Calculated properties

crystal  system  functional  remark  result
gas-phase reaction ZrCl3(OSiMe3) → ZrCl3 + OSiMe3  -  ωB97M-V//PBE0-D3(BJ)  not checked against measurements  bond dissociation enthalpy (BDE) at 298 K 556.4 kJ/mol; ΔG (298 K, 1 bar) 503 kJ/mol; ΔG (500 K, 1 bar) 465 kJ/mol; ΔG (700 K, 1 bar) 427 kJ/mol
W (110), bare  Mo(CO)6 adsorbed on a full inhibitor layer of (dimethylamino)trimethylsilane (bound by SiMe3(NMe2) → SiC5H14N* + ½ H2; 2.0 per nm²), 1.48 nm² supercell  optB88-vdW//r²SCAN+rVV10  not checked against measurements; it binds more strongly between the inhibitors  adsorption energy for molecular (undissociated) adsorption, negative if favourable -0.61 eV
amorphous InGaZnO4 (cooled at 3 K/ps)  Ga atom (bonded to 4 O; 3.21 Å from the defect) at interstitial H (charge -1; as H on metal; nearest metals Ga at 1.7 Å, Zn at 1.9 Å, Ga at 2.4 Å, Ga at 2.6 Å and Ga at 3.2 Å)  r²SCAN  such values missed their lab check; a learned potential made the glass; usually not the lowest form at this charge  C_Q (e²qQ/h) of ⁷¹Ga 18.1 MHz; electric-field-gradient (EFG) asymmetry η 0.27
Mo at the (21-31) twin boundary in hcp Ru  preferred segregation site, areal solute density 1/0.93 nm⁻²  r²SCAN  -  d_min(Mo-Ru) at the Mo solute 2.46 angstrom; Bader charge of the molybdenum solute 0.87 e; Hirshfeld magnetic moment of the Mo solute 0.00 Bohr magnetons; Voronoi cell volume of the Mo solute 15.9 Å3